Computed values

crystal; symmetry; case; theory; result
MnFe₃Ga; P2₁/m; -; r2SCAN; cell volume per atom 12.6 Å³/atom
BaYMg₃AgSb₄; P2₁/m; temperature: 300; Boltzmann equation in PET-MAD, on a structure that the potential relaxed and DFT didn't; "MLIP-BTE ⟨κ_lat⟩ at 300 K 1.40 W/(m K); maximum directional lattice thermal conductivity κ_lat at T = 300 K (BTE with MLIP force constants) 1.68 W/(m K); min. principal κL (300 K, BTE, MLIP) 1.23 W/(m K); lattice thermal conductivity anisotropy ratio κ_max/κ_min at 300 K (BTE, machine-learned potential) 1.37; MLIP-BTE average κ_lat at 300 K with no isotope scattering 1.42 W/(m K); mean relative phonon linewidth at 300 K (BTE, machine-learning potential) 2.16 %"
VPS3; C2/m; -; HSE06; theoretical energy gap 2.79 eV
NaDyF₄; Pnma; -; r2SCAN; cell volume per atom 12.1 Å³/atom
Hg₂Ga₄GeSiP₈; P-42m; -; HSE06; "theoretical band gap with SOC 1.97 eV; mass per unit volume 5.08 g/cm^3; formation energy with respect to competing phases 6 meV atom⁻¹"
HfN (hafnium(III) nitride); P6₃/mmc; wavelength: 1000, thickness: 10; r2SCAN; "minimum plasma energy over polarizations 2.10 eV; intermediate principal plasma energy normalized to the largest 0.64; photon-energy span of the optically clear window above the lowest-lying plasmon mode 0.00 eV; R(1000 nm) 57 %; localized surface plasmon resonance quality factor −ε1/ε2 at 1000 nm 0.00; lightness in CIE L*a*b* colour space 85"
BiSbAs₂; Pm; -; r2SCAN+rVV10; magnetic moment 0.00 μB/atom
VFe₉Co₂Si₄; R-3m; -; phonons alone in PBEsol, with the spins held in order, at 300 K; "resistivity due to electron-phonon scattering at 300 K 21.72 μΩ-cm; electron MFP for e-ph scattering ℓe-ph(300 K) 14.6 nm"
Li₇Si₂; P-3m1; -; r2SCAN; cell volume per atom 14.8 Å³/atom
Cs2HfGe3O9; P212121; -; r2SCANh, of the electrons alone, at long wavelengths; "index of refraction (n) 1.643; Δn 0.003"
LuSn4; R-3m; -; r2SCAN; magnetic moment 0.00 μB/atom
Lu₃ScSi₄O₁₄; P2; temperature: 300; r2SCAN; "r2SCAN Boltzmann-transport lattice thermal conductivity κl along the best-conducting direction at 300 K 7.45 W/(m K); average LTC at 300 K excluding isotope scattering, from r2SCAN Boltzmann transport calculations 6.48 W/(m K); four-phonon (4ph) share of scattering among the phonons responsible for heat transport at 300 K from the Peierls–Boltzmann equation in r2SCAN 9.2 %; MFP below which phonons contribute 50% of κ_lat at 300 K (r²SCAN, BTE) 80.6 nm; r2SCAN phonon thermal conductivity in the a direction at 300 K from Boltzmann transport theory 7.13 W/(m K); BTE-calculated b-direction phonon thermal conductivity κph at 300 K in r2SCAN 4.86 W/(m K)"
ZnMn₂TaON₃; Cm; -; HSE06; "theoretical direct band gap 3.25 eV; mass per unit volume 6.61 g/cm^3; formation energy with respect to competing phases 5 meV atom⁻¹"
Ce2Ta3Nb3S12; R32; temperature: 300; Boltzmann equation in r2SCAN; "mean relative phonon linewidth at 300 K (r2SCAN) 0.3 %; fractional contribution of intermode tunnelling to κph at T = 300 K from the phonon Boltzmann equation in r2SCAN 1.02 %"
HfBi; P4/nmm; -; r2SCAN; cell volume per atom 27.4 Å³/atom
ScGaO₃; C2/m; temperature: 300, grain: 20; Boltzmann equation in r2SCAN; "average κL at 300 K (BTE, r2SCAN) 21.99 W/(m K); minimum principal component of κph(300 K) from the BTE at the r²SCAN level 15.38 W/(m K); lattice thermal conductivity anisotropy ratio κ_max/κ_min at 300 K (BTE, r2SCAN) 2.09; average phonon linewidth-to-frequency ratio at 300 K from the Boltzmann transport equation with r2SCAN 1.00 %; fractional contribution of intermode tunnelling to κph at T = 300 K from the phonon Boltzmann equation in r2SCAN 1.00 %; average lattice thermal conductivity at 300 K for a grain size of 20 nm (r2SCAN) 7.2 W/(m K)"
Ti₂MoCu(0 0 1) surface; P4/nmm; -; r2SCAN; vacuum work function 3.32 eV
CaHfSi₂O₇; C2; -; HSE06; theoretical energy gap 6.95 eV
ThHfZr₄Ge₂O₁₆(1 1 1) surface; P2; -; r2SCAN; surface energy σ 1.40 J m-2
Zn₂FeF₆; C2/m; -; r2SCAN+U; "mass per unit volume 4.54 g/cm^3; formation energy with respect to competing phases 35 meV atom⁻¹"
Po3Se4; R-3m; -; r2SCAN+rVV10; "current spin polarization (I_maj − I_min)/(I_maj + I_min) 0.00 %; root-mean-square band velocity at EF 9.22 10⁵ m/s; smallest principal value of the plasma frequency tensor 4.83 eV; ρλ figure of merit 10.5 10⁻¹⁶ Ω m²; resistivity–mean free path product along the most favorable axis 8.7 10⁻¹⁶ Ω m²; ρλ along the worst axis 17.7 10⁻¹⁶ Ω m²"
Ta₃V₂WC; Fd-3m; -; r2SCAN, Reuss's bound at 300 K; bulk modulus in the Reuss approximation at T = 300 K from the r2SCAN meta-GGA 242.6 GPa
TbNi₄Au; F-43m; -; r2SCAN; ΔHf -0.36 eV per atom
CsSc₄SbS₄; P-6m2; -; r2SCAN; "G 43 GPa; modulus of elasticity 107 GPa"